First-principles data

r2SCAN+D3(BJ) predicts that monoclinic Sn$_3$Pt$_2$S$_{10}$ in #12 has an a-axis length of 13.30 angstrom, a lattice parameter b of 3.607 angstrom, a unit-cell parameter c of 13.66 angstrom, a D$_{calc}$ of 5.420 g/cm³, an average nearest-neighbour interatomic distance of 2.466 angstrom and an angle β between the conventional lattice vectors a and c of 93.69 degrees.
r²SCAN gives Au substituting for Pd (site 1 of 3) in PtPd5Ag4 in P4/mmm (1 in 20) an a-axis length of 2.799 angstrom, a unit-cell parameter c of 20.25 angstrom, a ⟨d$_{NN}$⟩ (dopant site, 12-fold coordination) of 2.843 angstrom and a volumetric strain based on volume per atom of 0.415 %.
r²SCAN gives tetragonal ordered BaIn$_{2.5}$Al$_{1.5}$ in #115 an a-axis length of 4.841 angstrom, a unit-cell parameter c of 11.74 angstrom, a D$_{calc}$ of 5.612 g/cm³, an average nearest-neighbour interatomic distance of 2.984 angstrom and an average distance between Al and its 4 nearest neighbours of 2.792 angstrom.
PBEsol gives tetragonal CoPtNi$_3$ in #107 an a-axis length of 2.577 angstrom and a unit-cell parameter c of 17.30 angstrom.
PBEsol gives La substituting for Tb in TbB6 in Pm-3m (1 in 4) an a-axis length of 4.099 angstrom, a ⟨d$_{NN}$⟩ (dopant site, 24-fold coordination) of 3.013 angstrom and a volumetric strain based on volume per atom of 0.812 %.
r2SCAN+D3(BJ) predicts that Se$_{I}$ (next to 1 Ca and 2 Cd) in monoclinic CaCdI$_4$ in #12 (1 in every 24 substituted) has an a-axis length of 15.83 angstrom, a lattice parameter b of 4.356 angstrom, a unit-cell parameter c of 7.573 angstrom, a ⟨d$_{NN}$⟩ (dopant site, 3-fold coordination) of 2.795 angstrom and a volumetric strain based on volume per atom of -0.260 %.
HSE06 gives Mg$_{Mn}$ (site 2 of 2) in rhombohedral CaMn$_2$SnO$_6$ in #146 (1 in every 8 substituted) an a-axis length of 5.248 angstrom, a unit-cell parameter c of 14.48 angstrom, a ⟨d$_{NN}$⟩ (dopant site, 6-fold coordination) of 2.172 angstrom and a volumetric strain based on volume per atom of -0.917 %.
PBEsol gives Cr$_{Ni}$ in rhombohedral NiB$_2$VO$_6$ in #148 (1 in every 4 substituted) (remark: not the ground state) an a-axis length of 4.574 angstrom, a unit-cell parameter c of 14.18 angstrom, a ⟨d$_{NN}$⟩ (dopant site, 6-fold coordination) of 1.994 angstrom and a volumetric strain based on volume per atom of 0.348 %.
HSE06 gives Hf substituting for Ti in tetragonal BaTiO3 in P4mm (25% Hf) an a-axis length of 4.015 angstrom, a unit-cell parameter c of 4.077 angstrom, a ⟨d$_{NN}$⟩ (dopant site, 6-fold coordination) of 2.074 angstrom and a volumetric strain based on volume per atom of 2.264 %.
r²SCAN gives S$_{C}$ (site 2 of 2) in rhombohedral TiMoC in #160 (1 in every 8 substituted) an a-axis length of 6.034 angstrom, a unit-cell parameter c of 14.91 angstrom, a ⟨d$_{NN}$⟩ (dopant site, 6-fold coordination) of 2.312 angstrom and a volumetric strain based on volume per atom of 3.238 %.
r²SCAN predicts that pyrite-type PdN$_2$ in #205 has an a-axis length of 5.017 angstrom.
r²SCAN predicts that Bi substituting for Ge in Mo3Ge2Si4 in I4/mmm (10% Bi) has an a-axis length of 3.259 angstrom, a unit-cell parameter c of 24.01 angstrom, a ⟨d$_{NN}$⟩ (dopant site, 10-fold coordination) of 2.779 angstrom and a volumetric strain based on volume per atom of 1.830 %.
r²SCAN predicts that Sn$_{S}$ in cubic Ag$_4$TeO$_4$S in #198 (1 in every 4 substituted) has an a-axis length of 8.801 angstrom, a ⟨d$_{NN}$⟩ (dopant site, 4-fold coordination) of 1.955 angstrom and a volumetric strain based on volume per atom of 2.065 %.
r²SCAN predicts that ScTi2Fe3 in P4/mmm has an a-axis length of 2.976 angstrom and a unit-cell parameter c of 9.037 angstrom.
r2SCAN+D3(BJ) predicts that Sb substituting for Se (site 3 of 4) in TiSnS2Se2 in P3m1 (1 in 16) has an a-axis length of 3.610 angstrom, a unit-cell parameter c of 24.36 angstrom, a ⟨d$_{NN}$⟩ (dopant site, 3-fold coordination) of 2.929 angstrom and a volumetric strain based on volume per atom of 0.276 %.
r²SCAN predicts that H substituting for N (site 2 of 4) in Ti7NbN8 in R-3m (12.5% H) has an a-axis length of 2.995 angstrom, a unit-cell parameter c of 59.06 angstrom, a ⟨d$_{NN}$⟩ (dopant site, 6-fold coordination) of 2.155 angstrom and a volumetric strain based on volume per atom of -0.780 %.